With TASK on r2SCAN geometries, we obtain for cubic SrTiO3 (Pm-3m) with Mo on 12.5% of the Ti sites (2.1×10²¹ cm⁻³) (periodic array of neutral dopants, at the undoped r2SCAN lattice, no spin-orbit coupling) (remark: not checked against measurements; its carriers are neither clearly free nor bound) a mean energy of the minority-spin Mo d level in the conduction band (above the valence band edge) of 4.69 eV, a bottom of the minority-spin Mo d level in the conduction band (above the valence band edge) of 4.51 eV, a top of the minority-spin Mo d level in the conduction band (above the valence band edge) of 4.87 eV, a filling of the minority-spin Mo d level in the conduction band of 0.0 % and a share on Mo of the minority-spin Mo d level in the conduction band of 28 %. Calculations on In2O3 (Ia-3) doped with molybdenum to 4.8×10²⁰ cm⁻³ (1.56% of the indium sites) (periodic array of neutral dopants, site beside 6 O, at the undoped r2SCAN lattice, site symmetry -3, no spin-orbit coupling) with LAK on r2SCAN geometries (remark: not checked against measurements; another form is close in energy, and other methods may prefer it; dopant states pin the Fermi level, so the carrier count is an estimate) yield a mean energy of the minority-spin Mo d level in the conduction band (above the valence band edge) of 5.25 eV, a bottom of the minority-spin Mo d level in the conduction band (above the valence band edge) of 5.01 eV, a top of the minority-spin Mo d level in the conduction band (above the valence band edge) of 5.50 eV, a filling of the minority-spin Mo d level in the conduction band of 0.0 % and a share on Mo of the minority-spin Mo d level in the conduction band of 49 %. Calculations on Zn2SnO4 (P4122), with 6.25% of Zn replaced by Mo (1.5 × 10^21 cm^-3) (periodic array of neutral dopants, site beside 6 O, at the undoped r2SCAN lattice, no spin-orbit coupling) with HSE06 on r2SCAN geometries (remark: not checked against measurements) yield a mean energy of the minority-spin Mo d level in the conduction band (above the valence band edge) of 6.26 eV, a bottom of the minority-spin Mo d level in the conduction band (above the valence band edge) of 6.06 eV, a top of the minority-spin Mo d level in the conduction band (above the valence band edge) of 6.47 eV, a filling of the minority-spin Mo d level in the conduction band of 0.0 % and a share on Mo of the minority-spin Mo d level in the conduction band of 67 %.